When a missing Ga atom in wurtzite GaN (charge -1, spin 1, about Cs symmetry, nucleus: Ga with 4 N at 1.86 to 1.98 Å, 3.85 Å from the atom with the most spin, mean of 2 alike) is calculated with DD-PBE0 on HSE06 geometries (remark: the isotropic part lacks core polarization), the isotropic ⁶⁹Ga hyperfine coupling a is -5.91 MHz and the axial ⁶⁹Ga hyperfine coupling b (A∥ = a + 2b) is 0.42 MHz.